Simulation summary

Task: estimate the GGA-PBEsol result for Mg$_{2}$SiO$_{4}$ (Pbam).
Answer: energy of formation -2.8 eV/atom
When Mg2SiO4 (forsterite, Pnma) is measured, the formation enthalpy is -519.8 kcal/mol.

Q: What does SevenNet-0 (machine-learned potential) give for CdHg4S5 (R3m)?
A: The energy of formation is -0.2 eV/atom.

Task: estimate the MACE-MPA-0 (machine-learned potential) result for AuH$_{4}$BiO$_{4}$ (P2/m) (remark: doubtful: it includes the strain energy of another functional's geometry).
Answer: energy of formation -0.9 eV/atom

Q: What does MACE-MPA-0 (machine-learned potential) give for intermetallic MnFe$_{2}$Co (Pmmm)?
A: The energy of formation is 0.0 eV/atom.